Task: estimate the r²SCAN+D3(BJ) result for the (010) surface of Ge3Si [Imm2] (6.5 Å film, hydrogen-capped).
Answer: electron affinity χ 3.5 eV

Q: What does PBE give for the (001) surface plane of trirutile-type Ta2MgO6 (18.4-Å-thick slab)?
A: The electron affinity χ is 4.5 eV.

Q: What does PBE give for the (110) surface plane of GeCSi4 [P-1] (13.8-Å-thick slab)?
A: The electron affinity χ is 4.7 eV.

Task: estimate the HSE06@PBE result for the (100) surface plane of SrI2 [Pnma] (12.6-Å-thick slab).
Answer: electron affinity χ 2.1 eV

Task: estimate the PBEsol result for the (110) surface of SnSiGe2 [I-42d] (10.3 Å film, hydrogen-capped).
Answer: electron affinity χ 3.6 eV

Task: estimate the PBEsol result for the (11-20) surface plane of AlIn2As2Sb [P3m1] (6.5-Å-thick slab).
Answer: electron affinity χ 4.7 eV

Q: What does PBE give for the (11-20) surface of Si2CGe [P3m1] (6.9 Å film)?
A: The electron affinity χ is 4.3 eV.

Task: estimate the r²SCAN+rVV10 result for a freestanding sheet of ZrS2 [P6_3mc] (2 ML).
Answer: electron affinity χ 5.3 eV

Q: What does LDA give for a freestanding sheet of ordered In0.5Ga0.5Se [P3m1] (layer number N = 1) (remark: doubtful)?
A: The electron affinity χ is 4.5 eV.

Task: estimate the PBE result for a (0001) surface slab of Si3N4 (around 7 angstroms thick, outermost nitrogen swapped out for arsenic).
Answer: electron affinity χ 4.1 eV

Q: What does HSE06@PBE give for a sheet of HfSSe [P21/m] (2 layers)?
A: The electron affinity χ is 4.7 eV.

Q: What does PBEsol+D3 give for the (0001) surface of trigonal Te [P3121] (6.0 Å film)?
A: The electron affinity χ is 5.0 eV.
Measurements on Te (P3121) find an electron affinity of 4.6 eV.